Computed values

Ta<sub>3</sub>TiC<sub>2</sub>Ge<sub>2</sub> in P3m1 was studied in hybrid DFT (HSE06), where its bulk modulus equals 210 GPa. Within DFT (r2SCAN), CeNiPb in P6<sub>3</sub>/mmc is found to have a bulk modulus of 81 GPa. Within DFT (PBEsol), HfPdAg in I4mm is found to have a bulk modulus of 160 GPa. RbUF<sub>6</sub> in R-3 was studied in SevenNet-0 (machine-learned potential), where its bulk modulus equals 12 GPa. Within DFT (PBEsol), CuTi2Te4 in C2/m is found to have a bulk modulus of 63 GPa. Au<sub>5</sub>Zn<sub>4</sub>Al in P4/mmm was studied in PET-OMAD-S (machine-learned potential), where its bulk modulus equals 127 GPa. MnAl<sub>6</sub>Ga<sub>2</sub> in P-62m was studied in MACE-MPA-0 (machine-learned potential), where its bulk modulus equals 78 GPa. Within PET-OMat-S (machine-learned potential), HfSnS<sub>4</sub> in P-4m2 is found to have a bulk modulus of 40 GPa. Within DFT (r2SCAN), MnPt<sub>7</sub> in R-3m is found to have a bulk modulus of 250 GPa. Co<sub>3</sub>Mo<sub>2</sub>Al in P4/mmm (on the lattice of Ti3Mo2Al) was studied in DFT (r2SCAN), where its bulk modulus equals 58 GPa. Within DFT (PBEsol), GdAgOS in P4/nmm is found to have a bulk modulus of 89 GPa. Ni<sub>4</sub>CoAl<sub>5</sub> in P4/mmm was studied in DFT (PBEsol), where its bulk modulus equals 177 GPa. W<sub>6</sub>Os<sub>7</sub> in R-3m was studied in PET-OMat-S (machine-learned potential), where its bulk modulus equals 323 GPa. Within DFT (PBEsol), FeNi<sub>3</sub>Ag in Cmcm is found to have a bulk modulus of 193 GPa. Within hybrid DFT (HSE06), Hf<sub>4</sub>Si<sub>2</sub>CP in P-3m1 is found to have a bulk modulus of 156 GPa. BaAuCu<sub>2</sub> in R-3m was studied in DFT (r2SCAN), where its bulk modulus equals 60 GPa. Mg<sub>3</sub>Hg<sub>2</sub>S<sub>5</sub> in I-4m2 was studied in PET-MAD-S 1.6 (machine-learned potential), where its bulk modulus equals 57 GPa. Ti<sub>5</sub>Ta in P-62m was studied in hybrid DFT (HSE06), where its bulk modulus equals 138 GPa. lutetium oxyfluoride in R-3m was studied in DFT (PBEsol), where its bulk modulus equals 154 GPa. Within PET-OMAD-S (machine-learned potential), Ca<sub>2</sub>Pd<sub>3</sub>AgGa<sub>4</sub> in P-4m2 is found to have a bulk modulus of 86 GPa. InGa<sub>4</sub>P<sub>3</sub>Sb<sub>2</sub> in Imm2 was studied in MACE-MPA-0 (machine-learned potential), where its bulk modulus equals 61 GPa. Hg<sub>2</sub>Cd<sub>4</sub>S<sub>3</sub>Se<sub>3</sub> in P3m1 was studied in MACE-MPA-0+D3(BJ) (machine-learned potential), where its bulk modulus equals 50 GPa. AlAu3O6 in P-1 was studied in MACE-MPA-0+D3(BJ) (machine-learned potential), where its bulk modulus equals 117 GPa. LiAg<sub>4</sub>Zn<sub>4</sub> in I4/mmm was studied in DFT (PBEsol), where its bulk modulus equals 97 GPa.